Task: estimate the r²SCAN result for Zr$_{2}$B$_{2}$N [R$\bar{3}$m, rhombohedral] (spin-orbit: if heavy).
Answer: phonon-limited resistivity at 300 K along the most conductive direction (r2SCAN, with any spin-orbit correction) 12.08 micro-ohm cm, resistivity anisotropy ρ$_{max}$/ρ$_{min}$ (r2SCAN, with any spin-orbit correction) 1.06, phonon-limited electrical resistivity at 77 K from the Ziman formula 0.82 micro-ohm cm, d ln ρ$_{e}$-ph/dT at T = 300 K (r2SCAN, SOC-corrected where applicable) 0.470 % per K, Drude relaxation time at 300 K (r2SCAN, with any spin-orbit correction) 11.3 fs and bare plasma frequency from the r2SCAN functional, after any correction for spin-orbit effects 5.88 eV

Q: What does HSEsol give for NaSr$_{2}$Al(CN$_{2}$)$_{4}$ [Pban, orthorhombic]?
A: The magnetic moment per atom is 0.00 μB per atom.

Task: estimate the vdW-DF3-opt2 result for TaS3 [P-1].
Answer: magnetic moment per atom 0.00 μB per atom

Task: estimate the r2SCAN+rVV10 result for CsRbCd$_{3}$Te$_{4}$ [Ima2, orthorhombic].
Answer: volume per atom 37.1 Å^3/atom

Q: What does r2SCAN+U give for the (001) surface of AgNiVO4 [Pnma]?
A: The surface energy σ is 0.81 J/m2.

Q: What does r²SCAN give for CsTi$_{2}$SbO$_{6}$ [R3, rhombohedral]?
A: The volume per atom is 18.0 Å^3/atom.

Q: What does r²SCAN give for CaIrGa$_{4}$ [Pmma, orthorhombic]?
A: The magnetic moment per atom is 0.00 μB per atom.

Task: estimate the Boltzmann equation in PET-MAD, on a structure that the potential relaxed and DFT didn't result for TiSnO$_{4}$ [I4$_{1}$md, tetragonal] (temperature: 300).
Answer: direction-averaged lattice thermal conductivity at 300 K from the phonon BTE with a machine-learning interatomic potential 5.14 W/m·K, lattice thermal conductivity along the most conductive direction at 300 K from the Boltzmann transport equation with a machine-learned potential 6.36 W/m·K, phonon thermal conductivity κ$_{ph}$ in the direction where it is lowest, from the Boltzmann equation with an ML potential at 300 K 4.53 W/m·K, lattice thermal conductivity anisotropy ratio κ$_{max}$/κ$_{min}$ at 300 K (BTE, machine-learned potential) 1.40, average isotopically pure lattice thermal conductivity at 300 K (BTE, machine-learning potential) 5.16 W/m·K and average phonon broadening relative to mode frequency at 300 K from the BTE with a machine-learning force field 4.70 %

Task: estimate the vdW-DF3-opt2 result for NbWS$_{4}$ [P$\bar{6}$m2, hexagonal].
Answer: crystallographic density D$_{x}$ 6.06 g/cm3, decomposition energy ΔE$_{d}$ (compound minus competing phases) 21 meV per atom and N(E$_{F}$) 0.44 per eV per atom

Task: estimate the DD-r2SCANH with spin-orbit coupling result for Mg5Sn3(CN2)2N6 [R-3m].
Answer: computed energy band gap 4.26 eV

Task: estimate the r²SCAN result for Ca$_{2}$FePdH$_{6}$ [P$\bar{3}$m1, trigonal].
Answer: formation energy from the elements -0.45 eV atom⁻¹

Task: estimate the r²SCAN result for the (010) surface of RbBa3O2 [Cmcm].
Answer: work function Φ 2.13 eV